At the HSE06 ΔSCF on r²SCAN geometries level, an In atom (with a share of the trapped electrons; neighbours O at 2.11, 2.16 and 2.34 Å; nearest metal Ga at 2.62 Å; 1.58 Å from the defect) at an O vacancy (charge 0; the missing O was bonded to 1 In, 1 Ga and 1 Zn; nearest metals In at 1.6 Å, Ga at 1.6 Å, Zn at 2.7 Å, Zn at 3.1 Å and Ga at 3.4 Å) in glassy InGaZnO4 (remark: not checked against measurements; a learned potential made the glass) shows a ΔEB(In 3d) with respect to the pristine-film In average of -0.14 eV.